Calculated properties

1. AgCu4ZnO8 [C2/m], (100) surface: DFT (r2SCAN) γ<sub>surf</sub> 0.21 J m⁻²
2. La<sub>8</sub>LuSc<sub>7</sub>SbAsSe<sub>12</sub>S<sub>8</sub>Br<sub>2</sub> [P1], (001) facet: DFT (r2SCAN) γ<sub>surf</sub> 0.68 J m⁻²
3. zinc aluminate spinel [Fd-3m], (100) facet: DFT (r2SCAN) γ<sub>surf</sub> 1.71 J m⁻²
4. MgCd<sub>2</sub>Se<sub>2</sub>S [Cmc2<sub>1</sub>], (310) facet: r2SCAN+rVV10 γ<sub>surf</sub> 0.51 J m⁻²
5. Ag<sub>2</sub>HgGeS<sub>4</sub> [I-42m], (110) facet: DFT (r2SCAN) γ<sub>surf</sub> 0.37 J m⁻²
6. scheelite-type bismuth arsenate, (001) facet: DFT (r2SCAN) γ<sub>surf</sub> 0.61 J m⁻²
7. Al<sub>2</sub>W<sub>3</sub>N<sub>6</sub> [P6<sub>3</sub>22], (11-22) facet: DFT (r2SCAN) γ<sub>surf</sub> 2.99 J m⁻²
8. BiAl(BO3)2 [R-3], (10-14) surface: DFT (r2SCAN) γ<sub>surf</sub> 0.63 J m⁻²